{"formula": "InAlSb2", "sg": "P-4m2", "case": "-2.25% biaxial strain parallel to (001)", "xc": "r2SCAN+D4", "strain energy E_s [meV/atom]": 7.986, "mean in-plane stress σ_∥ (positive = tensile) [GPa]": -1.822}
{"formula": "C", "sg": "Fd-3m", "case": "+0.8% uniaxial strain along [001]", "xc": "RPBE", "strain energy E_s [meV/atom]": 1.083, "uniaxial stress (tension positive) [GPa]": 7.977}
{"formula": "Al2PSb", "sg": "P3m1", "case": "-3% biaxial strain parallel to (0001)", "xc": "DFT (PBEsol)", "strain energy E_s [meV/atom]": 20.95, "mean in-plane stress σ_∥ (positive = tensile) [GPa]": -4.699}
{"formula": "B2NP", "sg": "P-4m2", "case": "+1.5% uniaxial strain along [001]", "xc": "PET-MAD-S 1.6 (machine-learned potential)", "strain energy E_s [meV/atom]": 2.341, "uniaxial stress (tension positive) [GPa]": 5.943}